HSE06 ΔSCF on r2SCAN+rVV10 geometries gives an O atom (in C2H7O3Si; bonded to H and Si; donating an H bond to O) of the adsorbed product of the step O-Si(OMe)3* + H2O → O-Si(OH)(OMe)2* + MeOH (earlier: Si(OMe)4 binds at O-H and loses OMe as MeOH) on amorphous SiO2 with 4.1 OH per nm² (coverage 0.69 per nm²) (remark: its lab check passed, but had no case like this; one small patch, and a learned potential made the glass; the surface is metastable, as it has a lower form; the product may have lower forms) a core-level O 1s binding energy (from the vacuum level of the adsorbate-free surface, calibrated to one measured line) of 537.98 eV and a core-level O 1s binding-energy shift (relative to the substrate's own line) of -0.19 eV.

PBEsol ΔSCF on r2SCAN+rVV10 geometries gives a surface O atom (bonded to H and 3 Hf; 1.6 Å below the adsorbate-free surface's top heavy atom) beside reacted NF3 (split into FNO (with O from the slab, with no bond to the surface) and 2 × F (on Hf)) on hydroxylated monoclinic HfO2(-111), with 2.3 terminal OH, 2.3 bridging OH and 2.3 H2O per nm² (coverage 0.76 per nm²) (remark: its lab check passed, but had no case like this; other products may be lower) a core-level O 1s binding energy (from the vacuum level of the adsorbate-free surface, calibrated to one measured line) of 536.66 eV and a core-level O 1s binding-energy shift (relative to the substrate's own line) of 1.78 eV.

PBEsol ΔSCF on r2SCAN+rVV10 geometries predicts that a surface O atom (bonded to 3 La, and to Al of the adsorbate; 0.7 Å below the adsorbate-free surface's top heavy atom) beside the adsorbed product of the step O-AlMe(OiPr)* + H2O → O-Al(OH)(OiPr)* + CH4 (earlier: AlMe2(OiPr) monomer binds at O-H and loses Me as CH4) on hydroxylated hexagonal La₂O₃(0001) with a surface OH concentration of 10.0 × 10¹⁴ cm⁻² (adsorbate coverage of 0.83 per nm²) (remark: its lab check passed, but had no case like this; one of several forms of this termination; the surface is metastable, as it has a lower form; the product may have lower forms; a little less sure, as it converged slowly) has a core-level O 1s binding energy (from the vacuum level of the adsorbate-free surface, calibrated to one measured line) of 533.12 eV.

HSE06 ΔSCF on r2SCAN+rVV10 geometries gives a surface O atom (bonded to 2 Al, and to Si of the adsorbate; accepting an H bond from O; 0.1 Å above the adsorbate-free surface's top heavy atom; one of 2 alike) beside the adsorbed product of the step O-H* + O-Si(OEt)3* → (O)2Si(OEt)2* + EtOH (earlier: Si(OEt)4 binds at O-H and loses OEt as EtOH) on hydroxylated α-Al₂O₃(0001) surface with 15.3 bridging OH groups per nm² (adsorbate coverage of 0.73 per nm²) (remark: its lab check passed, but had no case like this; the product may have lower forms) a core-level O 1s binding energy (from the vacuum level of the adsorbate-free surface, calibrated to one measured line) of 535.17 eV and a core-level O 1s binding-energy shift (relative to the substrate's own line) of 1.01 eV.

PBEsol ΔSCF on r2SCAN+rVV10 geometries gives an O atom (bonded to C, and to Ti of the surface) of intact adsorbed HCOOH on chlorinated rutile TiO2(110), with 2.6 terminal Cl and 2.6 bridging Cl per nm² (coverage 0.87 per nm²) (remark: its lab check passed, but had no case like this) a core-level O 1s binding energy (from the vacuum level of the adsorbate-free surface, calibrated to one measured line) of 538.67 eV and a core-level O 1s binding-energy shift (relative to the substrate's own line) of 2.14 eV.

PBEsol ΔSCF on r2SCAN geometries gives an O atom (bonded to 3 Hf at 1.98 to 2.17 Å; 3.7 Å from the defect's centre; 4.4 Å into the monoclinic HfO2(010) from the electrode's outer plane) at C on O's site (1.3 Å outside the electrode's outer plane) in a stack of m-HfO₂(010) between Pt(111) electrodes (remark: atoms' shifts narrowly missed their lab check; one small model of the interface; atoms move off their sites; the oxide's binding energies are probably too high) a core-level O 1s binding energy (from the Fermi level, calibrated to one measured line) of 530.33 eV.

PBEsol ΔSCF on r2SCAN+rVV10 geometries gives a surface O atom (bonded to 3 Zn, and to Mo of the adsorbate; 0.1 Å above the adsorbate-free surface's top heavy atom) beside intact adsorbed MoO2Cl2 on clean wurtzite ZnO(101̄0) (adsorbate coverage of 0.75 per nm²) (remark: its lab check passed, but had no case like this; partly dissociated, with a bond stretched by over 18%; at best metastable, as a reacted form is lower) a core-level O 1s binding energy (from the vacuum level of the adsorbate-free surface, calibrated to one measured line) of 536.49 eV and a core-level O 1s binding-energy shift (relative to the substrate's own line) of 0.87 eV.

LAK ΔSCF on r2SCAN geometries gives an added O atom (bonded to 4 Ta at 1.99 to 2.07 Å; 3.2 Å into the electrode from the electrode's outer plane) at interstitial O (3.2 Å into the electrode from the electrode's outer plane) in a stack of sandwich of non-crystalline HfO₂ between TaN(001) slabs (oxygen content raised by 4.8 atoms per nm²) (remark: atoms' shifts narrowly missed their lab check; one small model of the interface; the stack has a lower, rebuilt form; includes a wider rearrangement of the stack) a core-level O 1s binding energy (from the Fermi level, calibrated to one measured line) of 531.34 eV.

r2SCAN ΔSCF on r2SCAN+rVV10 geometries gives a surface O atom (bonded to 2 Sn, and to Ga of the adsorbate; 0.7 Å below the adsorbate-free surface's top heavy atom; one of 2 alike) beside the adsorbed product of the step O-H* + O-GaEt2* → (O)2GaEt* + C2H6 (earlier: GaEt3 binds at O-H and loses Et as C2H6) on hydroxylated rutile SnO2(110), with 4.7 terminal OH and 4.7 bridging OH per nm² (coverage 0.78 per nm²) (remark: its lab check passed, but had no case like this; the product may have lower forms) a core-level O 1s binding energy (from the vacuum level of the adsorbate-free surface, calibrated to one measured line) of 535.35 eV, a core-level O 1s binding-energy shift (relative to the substrate's own line) of -0.65 eV, an initial-state part of the O 1s shift (relative to the substrate's own line) of -0.65 eV and a final-state (screening) part of the O 1s shift (relative to the substrate's own line) of 0.00 eV.

r2SCAN ΔSCF on r2SCAN+rVV10 geometries gives an O atom (bonded to N) of intact adsorbed NO on pristine copper (100) substrate (adsorbate coverage of 0.99 per nm²) a core-level O 1s binding energy (from the Fermi level, calibrated to one measured line) of 530.01 eV.

PBEsol ΔSCF on r2SCAN+rVV10 geometries gives a surface O atom (bonded to 2 Ga, and to Si of the adsorbate; 0.2 Å below the adsorbate-free surface's top heavy atom; one of 2 alike) beside reacted SiH3(NiPr2) (split into C6H16NSi (on Ga and O) and H (on Ga)) on bare β-Ga2O3(010) (coverage 0.73 per nm²) (remark: its lab check passed, but had no case like this; the surface is metastable, as it has a lower form; other products may be lower) a core-level O 1s binding energy (from the vacuum level of the adsorbate-free surface, calibrated to one measured line) of 537.50 eV and a core-level O 1s binding-energy shift (relative to the substrate's own line) of 1.08 eV.